Simulation summary

SrAg2SiSe2S2 (C2) by r²SCAN -> electrons per atom (filled shells, Ag 4d) 9.8, band centre from the valence band top (filled shells, Ag 4d) -4.40 eV, electrons per atom (filled shells, Si 3p) 2.2, electrons per atom (filled shells, Se 4p) 4.8, band centre from the valence band top (filled shells, Se 4p) -3.70 eV, electrons per atom (filled shells, S 3p) 4.9
K3(HF)2(HSO4)(SO4) (C2) by r²SCAN -> electrons per atom (filled shells, K 3p) 6.0, band centre from the valence band top (filled shells, K 3p) -10.68 eV, electrons per atom (filled shells, H 1s) 0.3, band centre from the valence band top (filled shells, H 1s) -7.50 eV, electrons per atom (filled shells, S 3p) 1.3, band centre from the valence band top (filled shells, S 3p) -5.74 eV
CsCuPS3 (P21/c) by r²SCAN+rVV10 -> electrons per atom (filled shells, Cs 5p) 6.0, band centre from the valence band top (filled shells, Cs 5p) -8.17 eV, electrons per atom (filled shells, Cu 3d) 9.8, band centre from the valence band top (filled shells, Cu 3d) -1.62 eV, electrons per atom (filled shells, P 3p) 2.9, electrons per atom (filled shells, S 3p) 4.7
Pb5(PO4)3F (P63/m) by r²SCAN -> electrons per atom (filled shells, O 2p) 5.0, band centre from the valence band top (filled shells, O 2p) -2.84 eV, electrons per atom (filled shells, F 2p) 5.6, band centre from the valence band top (filled shells, F 2p) -2.96 eV
La4PdGe3 (Pmm2) by r²SCAN -> electrons per atom (filled shells, La 5d) 2.1, band centre from the Fermi level (filled shells, La 5d) -1.80 eV, electrons per atom (filled shells, La 4f) 0.1, band centre from the Fermi level (filled shells, La 4f) -1.51 eV, electrons per atom (filled shells, Pd 4d) 9.2, band centre from the Fermi level (filled shells, Pd 4d) -3.20 eV
TiNiPt2 (I4/mmm) by r²SCAN -> electrons per atom (filled shells, Ti 3d) 2.8, band centre from the Fermi level (filled shells, Ti 3d) -2.69 eV, electrons per atom (filled shells, Ni 3d) 8.9, band centre from the Fermi level (filled shells, Ni 3d) -1.42 eV, electrons per atom (filled shells, Pt 5d) 8.9, band centre from the Fermi level (filled shells, Pt 5d) -3.94 eV
Na2LiGaF6 (P21/c) by r²SCAN -> electrons per atom (filled shells, Ga 4s) 0.4, band centre from the valence band top (filled shells, Ga 4s) -4.44 eV, electrons per atom (filled shells, Ga 4p) 0.6, band centre from the valence band top (filled shells, Ga 4p) -2.54 eV, electrons per atom (filled shells, F 2p) 5.7, band centre from the valence band top (filled shells, F 2p) -1.06 eV
K2PdCl4 (P4/mmm) by r²SCAN+rVV10 -> electrons per atom (filled shells, K 3p) 6.0, band centre from the valence band top (filled shells, K 3p) -12.03 eV, electrons per atom (filled shells, Pd 4d) 8.8, band centre from the valence band top (filled shells, Pd 4d) -1.55 eV, electrons per atom (filled shells, Cl 3p) 5.5, band centre from the valence band top (filled shells, Cl 3p) -2.33 eV
Cs2FeTiS4 (Fddd) by r²SCAN+rVV10 -> electrons per atom (filled shells, Cs 5p) 6.0, band centre from the valence band top (filled shells, Cs 5p) -8.45 eV, electrons per atom (filled shells, Fe 3d) 6.3, band centre from the valence band top (filled shells, Fe 3d) -3.31 eV, electrons per atom (filled shells, Ti 3d) 2.7, electrons per atom (filled shells, S 3p) 4.9
Tl2PbZrTe4 (C2/c) by r²SCAN+rVV10 -> electrons per atom (filled shells, Zr 4d) 2.7, band centre from the valence band top (filled shells, Zr 4d) -3.05 eV, electrons per atom (filled shells, Te 5s) 1.7, band centre from the valence band top (filled shells, Te 5s) -11.48 eV, electrons per atom (filled shells, Te 5p) 4.4, band centre from the valence band top (filled shells, Te 5p) -2.83 eV
La2NiIrO6 (P21/c) by r²SCAN+U -> electrons per atom (filled shells, La 5d) 1.1, band centre from the valence band top (filled shells, La 5d) -4.27 eV, electrons per atom (filled shells, La 4f) 0.2, band centre from the valence band top (filled shells, La 4f) -3.10 eV, electrons per atom (filled shells, Ni 3d) 8.2, band centre from the valence band top (filled shells, Ni 3d) -3.95 eV
Rb3Ag4Br9 (R-3m) by r²SCAN+rVV10 -> electrons per atom (filled shells, Rb 4p) 6.0, band centre from the Fermi level (filled shells, Rb 4p) -10.48 eV, electrons per atom (filled shells, Ag 4d) 9.8, band centre from the Fermi level (filled shells, Ag 4d) -3.26 eV, electrons per atom (filled shells, Br 4p) 5.6, band centre from the Fermi level (filled shells, Br 4p) -2.43 eV
MgTi2Pd9 (P4/mmm) by r²SCAN -> electrons per atom (filled shells, Ti 3d) 2.6, band centre from the Fermi level (filled shells, Ti 3d) -2.51 eV, electrons per atom (filled shells, Pd 4d) 9.3, band centre from the Fermi level (filled shells, Pd 4d) -2.92 eV
Sn2GeS4 (Cm) by r²SCAN+rVV10 -> electrons per atom (filled shells, S 3p) 4.6, band centre from the valence band top (filled shells, S 3p) -3.79 eV
Mg2PtCu (P4/mmm) by r²SCAN -> electrons per atom (filled shells, Pt 5d) 9.4, band centre from the Fermi level (filled shells, Pt 5d) -3.49 eV, electrons per atom (filled shells, Cu 3d) 9.9, band centre from the Fermi level (filled shells, Cu 3d) -3.13 eV
LaNi4Ga6 (P-6m2) by r²SCAN -> electrons per atom (filled shells, Ga 4s) 1.1, band centre from the Fermi level (filled shells, Ga 4s) -6.64 eV, electrons per atom (filled shells, Ga 4p) 2.2, band centre from the Fermi level (filled shells, Ga 4p) -3.89 eV
K3SbSeS3 (R3c) by r²SCAN+rVV10 -> electrons per atom (filled shells, K 3p) 6.0, band centre from the valence band top (filled shells, K 3p) -12.75 eV, electrons per atom (filled shells, Sb 5s) 1.4, band centre from the valence band top (filled shells, Sb 5s) -10.01 eV, electrons per atom (filled shells, Sb 5p) 2.5, electrons per atom (filled shells, Se 4p) 4.8
Y2Pd6P (Fm-3m) by r²SCAN -> electrons per atom (filled shells, Y 4d) 1.8, band centre from the Fermi level (filled shells, Y 4d) -3.61 eV, electrons per atom (filled shells, Pd 4d) 9.3, band centre from the Fermi level (filled shells, Pd 4d) -3.81 eV, electrons per atom (filled shells, P 3p) 3.6, band centre from the Fermi level (filled shells, P 3p) -5.54 eV
RbHgSnTe3 (Cmcm) by r²SCAN+rVV10 -> electrons per atom (filled shells, Sn 5p) 2.1, electrons per atom (filled shells, Te 5s) 1.8, band centre from the Fermi level (filled shells, Te 5s) -10.79 eV, electrons per atom (filled shells, Te 5p) 4.6, band centre from the Fermi level (filled shells, Te 5p) -2.02 eV
ordered Na1.5Li0.5HfSe3 (C2/m) by r²SCAN -> electrons per atom (filled shells, Hf 5d) 2.6, electrons per atom (filled shells, Se 4p) 4.9, band centre from the valence band top (filled shells, Se 4p) -2.06 eV
LaMn6GaGe5 (Amm2) by r²SCAN -> electrons per atom (filled shells, Ga 4s) 1.4, band centre from the Fermi level (filled shells, Ga 4s) -6.50 eV, electrons per atom (filled shells, Ga 4p) 2.3, band centre from the Fermi level (filled shells, Ga 4p) -3.34 eV, electrons per atom (filled shells, Ge 4s) 1.5, band centre from the Fermi level (filled shells, Ge 4s) -8.81 eV
LaRh4Bi12 (Im-3) by r²SCAN+rVV10 -> electrons per atom (filled shells, La 5d) 2.0, electrons per atom (filled shells, La 4f) 0.2, band centre from the Fermi level (filled shells, La 4f) -1.41 eV, electrons per atom (filled shells, Rh 4d) 8.4, band centre from the Fermi level (filled shells, Rh 4d) -2.84 eV, electrons per atom (filled shells, Bi 6s) 1.8
La2YRh2 (P4/mbm) by r²SCAN -> electrons per atom (filled shells, La 5d) 2.1, band centre from the Fermi level (filled shells, La 5d) -2.16 eV, electrons per atom (filled shells, La 4f) 0.2, band centre from the Fermi level (filled shells, La 4f) -1.74 eV, electrons per atom (filled shells, Y 4d) 1.8, band centre from the Fermi level (filled shells, Y 4d) -1.83 eV
CaAlPaO5 (C2/c) by r²SCAN -> electrons per atom (filled shells, O 2p) 4.9, band centre from the valence band top (filled shells, O 2p) -1.82 eV
AuSnGeAs (R3m) by r²SCAN+rVV10 -> electrons per atom (filled shells, As 4p) 3.4, band centre from the Fermi level (filled shells, As 4p) -4.36 eV
C8H5BrN4 (P21/c) by r²SCAN+rVV10 -> electrons per atom (filled shells, C 2p) 2.6, band centre from the valence band top (filled shells, C 2p) -5.52 eV, electrons per atom (filled shells, H 1s) 0.7, band centre from the valence band top (filled shells, H 1s) -6.18 eV, electrons per atom (filled shells, N 2p) 3.6, band centre from the valence band top (filled shells, N 2p) -3.75 eV
YMg3Ag4 (P4/mmm) by r²SCAN -> electrons per atom (filled shells, Y 4d) 2.5, band centre from the Fermi level (filled shells, Y 4d) -2.03 eV, electrons per atom (filled shells, Ag 4d) 9.8, band centre from the Fermi level (filled shells, Ag 4d) -5.27 eV
CaReO3 (Imm2) by r²SCAN -> electrons per atom (filled shells, Re 5d) 4.7, band centre from the valence band top (filled shells, Re 5d) -4.66 eV, electrons per atom (filled shells, O 2p) 5.0, band centre from the valence band top (filled shells, O 2p) -4.40 eV
ZrBrCl2 (Amm2) by r²SCAN+rVV10 -> electrons per atom (filled shells, Zr 4d) 2.5, band centre from the valence band top (filled shells, Zr 4d) -4.33 eV, electrons per atom (filled shells, Br 4p) 5.3, band centre from the valence band top (filled shells, Br 4p) -4.81 eV, electrons per atom (filled shells, Cl 3p) 5.4, band centre from the valence band top (filled shells, Cl 3p) -5.36 eV
LaAgGa (P-6m2) by r²SCAN -> electrons per atom (filled shells, La 5d) 2.1, band centre from the Fermi level (filled shells, La 5d) -2.30 eV, electrons per atom (filled shells, La 4f) 0.2, band centre from the Fermi level (filled shells, La 4f) -1.47 eV, electrons per atom (filled shells, Ag 4d) 9.7, band centre from the Fermi level (filled shells, Ag 4d) -5.25 eV
HfVGa (I4/mmm) by r²SCAN -> electrons per atom (filled shells, Ga 4p) 2.6, band centre from the Fermi level (filled shells, Ga 4p) -2.40 eV
Sr2ZnPdO5 (Cmc21) by r²SCAN -> electrons per atom (filled shells, Zn 3d) 9.9, band centre from the valence band top (filled shells, Zn 3d) -4.84 eV, electrons per atom (filled shells, Pd 4d) 8.0, band centre from the valence band top (filled shells, Pd 4d) -3.88 eV, electrons per atom (filled shells, O 2p) 5.1, band centre from the valence band top (filled shells, O 2p) -2.40 eV